Calculated properties

Formula & Theory & Remark & ε_s \\
\hline
amorphous In92Si8 oxide & r2SCAN & a learned potential made the glass & 14.5 \\
amorphous Al65Zr27Hf8 oxynitride with 50% N & r2SCAN & a learned potential made the glass & 15.3 \\
Si0.83B0.17OxNy glass (N/(N+O) = 0.26) & r2SCAN & a learned potential made the glass & 5.02 \\
Si0.38Al0.37Zr0.25OxNy glass (N/(N+O) = 0.33) & r2SCAN & a learned potential made the glass & 11.8 \\
Sn0.68Zn0.32O1.68 glass & r2SCAN & a learned potential made the glass & 13.6 \\
Si0.57La0.38Al0.05O1.785 glass & r2SCAN & a learned potential made the glass & 11.8 \\
amorphous Hf52La37Al11 oxide & r2SCAN & a learned potential made the glass & 21.1 \\
amorphous Si65Mg30B5 oxynitride with 44% N & r2SCAN & a learned potential made the glass & 7.80 \\
amorphous Sn54Zn25Ge16In5 oxide & r2SCAN & a learned potential made the glass & 13.7 \\
Si0.94Y0.06OxNy glass (N/(N+O) = 0.48) & r2SCAN & a learned potential made the glass & 6.63 \\
Ti0.8Si0.2O2 glass & r2SCAN & a learned potential made the glass & 21.1 \\
amorphous Hf45Al29Zr26 oxide & r2SCAN & a learned potential made the glass & 18.5 \\
Si$_{0.77}$Ba$_{0.16}$La$_{0.07}$O$_x$ glass & r2SCAN & a learned potential made the glass & 6.75 \\
amorphous Hf74Ga15Nb11 oxide & r2SCAN & a learned potential made the glass & 17.4 \\
Si0.57B0.3Ca0.13OxNy glass (N/(N+O) = 0.54) & r2SCAN & a learned potential made the glass & 7.53 \\
amorphous Ba34Ti7Te59 oxide & r2SCAN & a learned potential made the glass & 17.0 \\